strontium aluminum germanide Sr14Al8Ge3 in R-3, (01-12) slab, Al-terminated, with Sr beneath, from the bulk band edges by DFT-r2SCAN -> ionization energy 2.64 eV
cesium potassium iron fluoride Cs2KFeF6 in Fm-3m, (100) slab, terminated by a half layer of Cs, with F beneath, from the bulk band edges by DFT-HSE06 -> ionization energy 6.73 eV
ZnS in P63mc, (10-10) surface, ending in Zn7S7 over Zn7S7, from the bulk band edges by DFT-r2SCAN -> ionization energy 6.58 eV; vs measured: ZnS (phase not stated): ionisation energy = 7.5 eV (photothreshold)
2H-WSe2 in P63/mmc, (0001) surface, ending in Se over W, from the bulk band edges by DFT-HSE06 -> ionization energy 5.18 eV; vs measured: ionisation energy = 5.3 eV ((0001) face, photoemission)
aluminum telluride Al2Te5 in C2/m, (20-1) slab, Te-terminated, with Te and Al beneath, from the bulk band edges by r2SCAN+rVV10 -> ionization energy 4.98 eV
cesium magnesium hydride CsMgH3 in R-3m, (10-11) slab, Cs-terminated, with H beneath, from the bulk band edges by DFT-r2SCAN -> ionization energy 4.16 eV
t-lanthanum orthovanadate, (101) slab, La-terminated, with 2 O beneath, from the bulk band edges by DFT-HSE06 -> ionization energy 6.23 eV
magnesium cadmium tin arsenide MgCdSn2As4 in I-4, (110) slab, MgSnAs2-terminated, with CdSnAs2 beneath, from the bulk band edges by DFT-HSE06 -> ionization energy 5.30 eV
Ca10(PO4)6Se in P-3, (01-11) surface, ending in half a plane of O over half a plane of Ca, half a plane of O and O, from the bulk band edges by DFT-r2SCAN -> ionization energy 4.94 eV
SrEr2S4 in Pnma, (001) surface, ending in S over S and Sr, from the bulk band edges by DFT-r2SCAN (remark: 4f levels left out) -> ionization energy 6.01 eV
hafnium tin sulfide Hf3Sn2S8 in C2/m, (31-1) slab, S-terminated, with S and Hf beneath, from the bulk band edges by DFT-r2SCAN -> ionization energy 5.60 eV
silver beryllium tin sulfide Ag2BeSnS4 in I-42m, (110) slab, terminated by a half layer of Ag, with S beneath, from the bulk band edges by DFT-r2SCAN -> ionization energy 5.90 eV
lutetium bismuth oxide LuBiO4 in C2/c, (021) slab, terminated by a half layer of O, with a half layer of O and O beneath, from the bulk band edges by DFT-r2SCAN -> ionization energy 6.59 eV
CaAg2(CO3)2 in R-3, (01-18) slab, O-terminated, with AgO beneath, from the bulk band edges by DFT-r2SCAN -> ionization energy 5.82 eV
Ag3SiF7 in Cm, (010) slab, Ag-terminated, with 2 F beneath, from the bulk band edges by DFT-HSE06 -> ionization energy 8.63 eV
bismuth(III) selenite in P21/c, (10-1) slab, O-terminated, with O and 2 Se beneath, from the bulk band edges by DFT-r2SCAN -> ionization energy 6.76 eV